Calculated properties

[r²SCAN] a-In–Ga–Zn–O with cation ratio In:Ga:Zn = 3:2:1, In atom (bonded to 5 O at 2.11 to 2.17 Å), pristine structure from quench run 8 (remark: such values missed their lab check, which had only other elements; a learned potential made the glass): C_Q (e²qQ/h) of ¹¹⁵In = 211 MHz, electric-field-gradient (EFG) asymmetry η = 0.31
[DLPNO-CCSD(T)/CBS//B3LYP-D4 plus ωB97M-V/SMD solvation] reaction Si(SiH₃)F₂-SiH₃ + H2O (Si-Si cleavage, aqueous, Si cluster model), no extra explicit H2O, [etchant] = 1 M, direct route, no adduct (remark: this method missed its lab check): Gibbs free energy of activation ΔG‡ at 25 °C for the greatest climb from the reactants or any previously reached minimum = 151.6 kJ mol⁻¹, log10 of the pseudo-first-order Eyring rate constant per bond in s⁻¹ at 25 °C in pure water = -13.8
[r²SCAN] a-In–Ga–Zn–O with cation ratio In:Ga:Zn = 2:1:3, Zn atom (bonded to 4 O; 3.91 Å from the defect) at an O vacancy (charge 0; the missing O was bonded to 3 In and 1 Zn; nearest metals In at 1.9 Å, Zn at 2.3 Å, In at 2.4 Å, In at 2.5 Å and Zn at 2.8 Å) (remark: such values missed their lab check; a learned potential made the glass; it may ionize in a larger cell): ⁶⁷Zn NMR quadrupolar coupling parameter C_Q = -16.5 MHz, electric-field-gradient (EFG) asymmetry η = 0.74
[r2SCAN ΔSCF on r2SCAN+rVV10 geometries] bare β-Si3N4(0001), Cl atom (bonded to Si of the surface) of reacted SiHCl3 (split into Cl2HSi (on N and Si) and Cl (on Si)), coverage 0.67 per nm² (remark: its lab check passed, but had no case like this; the surface is metastable, as it has a lower form; other products may be lower): Cl 2p3/2 core-level binding energy (CLBE, from the surface's pre-adsorption vacuum level, aligned to one measured peak) = 205.05 eV
[HSE06] ferroelectric orthorhombic hafnium oxide, strontium-for-hafnium substitution adjacent to interstitial hydrogen, charge 0, spin 1/2, about C1 symmetry, nucleus: Hf with 7 O at 2.01 to 2.27 Å, 3.99 Å from the atom with the most spin (remark: this charge is never the stable one; the electron may be partly the host's own): spin density integrated over the atom's Voronoi cell = 0.009 electrons, PAW-sphere p spin population of the atom = 0.002 electrons, d-orbital spin population in the atom's PAW sphere = 0.005 electrons
[r²SCAN] a-In–Ga–Zn–O with cation ratio In:Ga:Zn = 2:3:1, In atom (with a share of the trapped electrons; neighbours O at 2.12, 2.19, 2.24 and 2.45 Å; nearest metal Zn at 2.67 Å; 4.18 Å from the defect) at interstitial H (charge -1; as a hydroxyl; nearest metals Ga at 2.3 Å, In at 2.8 Å, In at 2.8 Å, In at 2.9 Å and Ga at 2.9 Å) (remark: not checked against measurements; a learned potential made the glass; metals trap two of the electrons, and in HSE06 such forms are almost never as stable as charge +1; includes a lasting rearrangement of the glass; without the cell's charged background, about 0.2 eV higher per unit of positive charge; with the core hole its sign may differ): In 1s binding energy shift without final-state effects, relative to the In average in the defect-free film = 0.51 eV, change in the atom's initial-state In 1s binding energy on introducing the defect = 0.21 eV
[rev-vdW-DF2//r2SCAN+rVV10] clean (110) surface of W, reaction O2 → O* + O* (dissociative adsorption), 1.13 nm² slab cell (remark: not checked against measurements): overall reaction energy, from the separated reactants to the product = -7.38 eV, reaction energy ΔE, separated reactants → product, at the most favorable site found = -8.55 eV
[RPBE ΔSCF on r2SCAN+rVV10 geometries] bare Cu(111) slab, surface Cu atom (bonded to 9 Cu, and to O of the adsorbate; 0.1 Å above the adsorbate-free surface's top heavy atom; one of 2 alike) beside intact adsorbed SiMe(OMe)3, θ = 1.14 nm⁻² (remark: its lab check passed, but had no case like this): EB(Cu 2p3/2) (EF = 0, calibrated to one experimental line) = 932.47 eV, Cu 2p3/2 binding energy shift relative to the substrate peak = -0.35 eV
[r2SCAN ΔSCF] baddeleyite (zirconia), lanthanum-for-zirconium substitution adjacent to a titanium-for-zirconium substitution, charge -1, atom: Ti with 6 O at 1.81 to 2.16 Å, part of the defect (remark: such values missed their lab check, which had only other elements): Ti 2p binding energy minus that of titanium substituting for zirconium in charge state 0 = -0.30 eV, initial-state component of the Ti 2p XPS chemical shift, referenced to titanium substituting for zirconium in the 0 charge state = -0.49 eV, final-state screening term in ΔEB(Ti 2p) relative to Ti_Zr(q = 0) = 0.19 eV
[PBE0-D3(BJ)//ωB97X-D3(BJ)] the gas-phase dissociative electron attachment e⁻ + AsMe2(NiPr2) → AsMe2 + NiPr2⁻ (remark: not checked against measurements): thermochemical threshold Eth(0 K) = 1.61 eV
[r2SCAN+rVV10] I adsorbed on clean Ru(101̄0), coverage 1.1 nm⁻², lateral cell area of 0.92 nm² (remark: from a provisional projection; r2SCAN+rVV10's magnetism here may be an artefact): pre-modification mean ICOHP of the Ru-Ru back bonds that survive, at surface Ru that becomes bonded to 1 added I = -1.64 eV, avg. ICOHP (Ru–Ru back bonds, intact), after modification, surface Ru bound to 1 added I = -1.57 eV
[HSE06 on r2SCAN geometries] a-In–Ga–Zn–O with cation ratio In:Ga:Zn = 1:4:1, O atom (bonded to 3 Ga; 2.69 Å from the defect) at an O vacancy (charge +2; the missing O was bonded to 1 In, 1 Ga and 1 Zn; nearest metals Ga at 2.4 Å, Zn at 2.6 Å, In at 2.6 Å, Ga at 2.8 Å and Ga at 2.9 Å) (remark: such values missed their lab check; a learned potential made the glass): ¹⁷O quadrupole coupling C_Q (eQV_zz/h) = 7.04 MHz
[BEEF-vdW + harmonic transition-state theory on rescaled rev-vdW-DF2 geometries and vibrations] outward migration of fluorine at the Si/Ti-terminated (0001) surface of Ti₅Si₃, F adlayer at 10.4 at./nm² (5 at./cell), only the most weakly held atom starting below the surface, from its energetically preferred site within a depth of 2.15 Å to its preferred surface site (remark: not checked against measurements): decimal logarithm of the rate constant k in reciprocal seconds at 200 °C = -10.8, decimal logarithm of the rate constant k in reciprocal seconds at 300 °C = -6.7, decimal logarithm of the rate constant k in reciprocal seconds at 400 °C = -3.8
[HSE06 on r2SCAN geometries] amorphous In2O3, O atom (bonded to 4 In; 3.28 Å from the defect) at interstitial H (charge +1; as a hydroxyl; nearest metals In at 2.4 Å, In at 2.6 Å, In at 2.7 Å, In at 2.9 Å and In at 3.0 Å) (remark: such values missed their lab check; a learned potential made the glass): ¹⁷O quadrupole coupling C_Q (eQV_zz/h) = 3.47 MHz
[HSE06 at r2SCAN's lattice] 4H-silicon carbide (P6₃mc), phosphorus-for-carbon substitution adjacent to a vanadium-for-silicon substitution, 4H structure, charge state +1, defect slightly distorted from C_3v to Cs: average P–Si bond length over 3 bonds to the defect P = 2.166 Å
[PBEsol on r2SCAN geometries] substitutional V on the Ta site in amorphous Ta₅₀N₃₂O₁₈, unweighted average over sites (remark: not checked against measurements; a learned potential made the glass): substitution energy with bulk V and bulk Ta as reference states = -0.25 eV
[LAK ΔSCF on r2SCAN geometries] a-In–Ga–Zn–O with cation ratio In:Ga:Zn = 5:1:6, O atom (neighbours Zn at 1.94 Å (which has 4 O), Zn at 1.94 Å (4 O), In at 2.14 Å (6 O); 3.61 Å from the defect) at an O vacancy (charge 0; the missing O was bonded to 1 In and 3 Zn; nearest metals In at 1.8 Å, Zn at 1.9 Å, Zn at 2.1 Å, Zn at 2.7 Å and Zn at 3.7 Å) (remark: not checked against measurements; a learned potential made the glass): O 1s BE shift vs. mean O BE of the defect-free film = -0.19 eV
[transition-state theory on r2SCAN+rVV10] α-cristobalite SiO2(101) with 4.9 single silanols per nm², reaction O-Si(SiCl3)Cl2* + H2O → O-SiCl2(OH)* + SiHCl3 (co-reactant's ligand exchange; following O-H* + Si2Cl6 → O-Si(SiCl3)Cl2* + HCl; the grafted Si is bonded to one O of the surface; SiCl3 = trichlorosilyl), 1.63 nm² cell (remark: this method missed its lab check on barriers; a higher saddle may lie on the way; other bonds change too): log10 of the first-order rate constant in s⁻¹ for barrier crossing from the adsorbed state at 300 °C = -2.8, log10 of the first-order rate constant in s⁻¹ for barrier crossing from the adsorbed state at 400 °C = -0.6
[HISS] rutile titanium dioxide, gold-for-titanium substitution, total magnetization 1 μB (charge 0) and 0 μB (charge -1), defect in a metastable atomic configuration at charges 0 and -1 (remark: one charge is never the lowest (negative U); depends on the cell's size; a lower state was found; such values missed their lab check): 0 K emission peak width (FWHM) for capture of a CBM electron by the 0 charge state = 0.60 eV
[r2SCAN+rVV10] adsorbate-free Si(111)-2×2 surface with adatoms, band of the antisymmetric deformation of SiH3 bonded to Si (2 modes per cell) at the reacting site after the step SiH4(g) → SiH3* + H* (at an adatom and the nearest rest atom (bare Si and bare Si)), lateral cell size 1.5 nm² (remark: not checked against measurements; the product may have lower forms): IR band intensity per simulation cell (electric field along the surface normal) = 0.0 km/mol
[r2SCAN+rVV10//rev-vdW-DF2] Me-amd release from adsorbed SiHN(C(CH₃)(NCH₃))(CH₃) to give adsorbed Me-amd and adsorbed SiH on Ni/Si-terminated NiSi(010) (axes b < a < c), Me-amd: N,N'-dimethylacetamidinate (remark: not checked against measurements): surface reaction energy ΔE, each adsorbate in its own cell = -0.59 eV
[r²SCAN] R3m-structured InGaZnO₄ with 4.9×10²⁰ W atoms per cubic centimeter in place of 4% of its In atoms, Ga and Zn in different layers, q = 0 dopant with periodic images, r2SCAN lattice of the undoped host, site point group 3m, no SOC (remark: not checked against measurements; dopant states pin the Fermi level, so the carrier count is an estimate): W character of the CBM = 4.7 %, energy of the minority-spin conduction band edge relative to the majority-spin edge = 0.042 eV
[PBEsol + non-self-consistent spin-orbit coupling on rescaled r2SCAN geometries] platinum dialuminide (Fm3̄m), freestanding NW (wire axis ∥ [100], D = 0.82 nm), 18-atom Al₁₂Pt₆ repeat unit, axial transport at 300 K (remark: not checked against measurements): ballistic conductance for a Fermi level shift of -0.2 eV = 2.95 G₀, ballistic conductance for a Fermi level shift of -0.1 eV = 3.09 G₀, ballistic conductance for a Fermi level shift of +0.1 eV = 3.62 G₀, ballistic conductance for a Fermi level shift of +0.2 eV = 2.15 G₀
[HSE06 on r2SCAN geometries] Ta-substituted β-Ga₂O₃ (C2/m, Ta on Ga sites, Ta/(Ta+Ga) = 4.17 at.%, 1.6×10²¹ cm⁻³), periodic supercell, dopant charge state q = 0, site next to 6 O, undoped r2SCAN cell parameters, site point group m, SOC not included (remark: not checked against measurements): Fermi level position with respect to the conduction band edge (EF − Ec) = 1.370 eV